MS2 gives rock-salt palladium monohydride a formation energy of -0.02 eV/atom.

RPBE predicts that A15 Nb₃Au has a spin moment of Nb of 0.00 μB.

optB88-vdW gives hcp hafnium metal a bulk modulus of 113 GPa. Measurements on it find a bulk modulus of 108.9 GPa (298 K).

r2SCAN gives NaCl-type strontium monotelluride a lattice constant a of 6.705 Å. In the lab, it shows a = 6.65 Å (rock salt).

LAK predicts that rutile TiO2 (P42/mnm) has a lattice constant a of 4.626 Å and a lattice constant c of 2.976 Å. Experiment gives TiO2 (P42/mnm) a = 4.59 Å (tP6).

LDA gives bcc elemental tantalum a net magnetic moment of 0.00 μB/atom.

PBE+D3 predicts that CeCu₂Si₂ (I4/mmm, #139) has an elastic constant C33 of 211 GPa, an elastic constant C44 of 102 GPa and an elastic constant C66 of 76.8 GPa.

PBEsol predicts that Fe2CoGa (F-43m) has a net magnetic moment of 1.24 μB/atom. As measured, Fe2CoGa (L2_1, Fm-3m) has a saturation moment per atom of 1.27 μB.

revPBE gives full-Heusler Ru₂VGe a net magnetic moment of 0.25 μB/atom.

RPBE gives Cs₂Ag₂TiS₄ (P4₂/mcm, #132) a formation energy of -0.99 eV/atom.

HSEsol predicts that strontium diazide (Fddd, #70) has an electronic permittivity of 2.85.

HSE06 predicts that rock-salt vanadium(III) nitride (Fm-3m, #225) has a lattice constant a of 4.182 Å. Experiment gives it a = 4.13 Å (NaCl type).

MS2 predicts that Ag8SiS6 (Pna21) (remark: it relaxed far from the starting structure) has a formation energy of -0.16 eV/atom.

PET-OMATPES (a learned potential that was trained on r2SCAN), at its own relaxed structure and not DFT's gives Ru₃Sn₇ (Im-3m, #229) a formation energy of -0.15 eV/atom.

DD-RSH-CAM predicts that Ca12Al14O33 (I-4) (on the r2SCAN structure) has a calculated band gap of 5.17 eV. As measured, Ca12Al14O33 (I-43d) has an optical gap of 5.0 eV (approximate value, undoped insulating).

revPBE+D3 gives NdIr2 (Fd-3m) a lattice constant a of 7.591 Å. Experimentally, it has a = 7.605 Å (C15 Cu2Mg type).